Computed values

r²SCAN+rVV10 run on Na1 Pd2 S3 (space group P-3m1, No. 164) finished: cell volume per atom = 19.8 Å³/atom
DFT (r2SCAN) run on Ba2 Br6 Hg1 (space group R-3, No. 148) finished: cell volume per atom = 34.2 Å³/atom